* defect chalcopyrite MnGa2Se4: HSE06 net magnetization 0.71 μ_B/atom